Computed values

Formula	Symmetry	Case	Theory	Strain averaged over the two transverse directions [%]
CaMg2Bi2	P-3m1	-0.5% uniaxial strain along [1-100]	DFT (PBEsol)	0.136
AlInP2	P-4m2	-3% uniaxial strain along [001]	DFT (PBEsol)	1.071
cadmium tin phosphide	R3m	-2.4% uniaxial strain along [1-100]	DFT (PBEsol)	0.900
Bi2SnTe4	I-4m2	+1% uniaxial strain along [001]	DFT (PBE)	-0.033
zirconium dioxide	P4_2/nmc	-0.75% uniaxial strain along [110]	DFT (PBEsol)	0.162
Ti2Ta3Nb3C4	P3m1	-1.5% uniaxial strain along [0001]	DFT (r2SCAN)	0.272
Cd4ZnSe4Te	R3m	-1% uniaxial strain along [0001]	DFT (PBE)	0.303
Zr2Hf3C5	R-3m	+2% uniaxial strain along [0001]	DFT (PBEsol)	-0.426